Simulation summary

Compound	Symmetry	Theory	Optical reflectivity R at 450 nm [%]	Optical reflectivity R at 550 nm [%]	Optical reflectivity R at 633 nm [%]	Optical reflectivity R at 650 nm [%]
IrAl5	I4/mcm	r²SCAN	51	53	52	52
Pt2Ag7Au2	C2/m	r²SCAN	55	60	63	64
TaCo2B2	P2_1/m	r²SCAN	51	55	57	57
SmMgPd	P-62m	r²SCAN	46	62	62	63
PaOsSn	P-62m	r²SCAN	54	53	51	51
Ca2Zn2In	C2/m	r²SCAN	54	61	63	63
Y4Rh7Ge6	Im-3m	r²SCAN	45	55	56	56
CaPt5B2	Immm	r²SCAN	55	58	60	60